DFT results

crystal, symmetry, case, functional, remark, surface energy [J/m²]
SrCaSi₄(100) surface, #119, 8.6 Å thick film, r2SCAN+SOC, doubtful: it includes the strain energy of another functional's geometry, 0.84
Y₃AgZn₂(101) surface, #123, 13.4 Å thick film, PET-OMat-S (machine-learned potential), -, 1.10